Computed values

SmPtSi3 (I4mm) by PBE -> lattice parameter along the a axis 4.305 Å, unit-cell parameter c 9.732 Å, theoretical density 7.914 g/cm^3, average nearest-neighbor distance ⟨d<sub>NN</sub>⟩ 2.560 Å, separation of the closest pair of atoms 2.405 Å
Pd (palladium), thin (111)-oriented layer, about 11 Å thick, with Ni for the outermost Pd by PBEsol -> total magnetic moment per atom 0.5 μB/atom
Hf<sub>4</sub>ZrN<sub>5</sub>(010) (#71), 6.8 Å film by PBE -> E<sub>vac</sub> − E<sub>F</sub> 2.3 eV
Bi<sub>2</sub>Te<sub>3</sub> (bismuth telluride) (#166), 2D form, 1 layer by LDA -> cleavage energy E<sub>cl</sub> 0.3 J m-2
In<sub>3</sub>GaS<sub>4</sub> (#156) by PBE+D3(BJ) (remark: doubtful) -> mean high-frequency relative permittivity 6.936, direction-averaged n(0) 2.634
Sc<sub>2</sub>VN<sub>3</sub> (#164) by PET-MAD-S 1.6 (machine-learned potential) -> cell volume per atom 10 A^3/atom
CdZn<sub>2</sub>SSe<sub>2</sub> (#8) by PBE -> cell volume per atom 24 A^3/atom
BaFe<sub>2</sub>S<sub>3</sub> (#63) by r2SCAN (remark: doubtful: it includes the strain energy of another functional's geometry) -> E<sub>f</sub> -1.0 eV per atom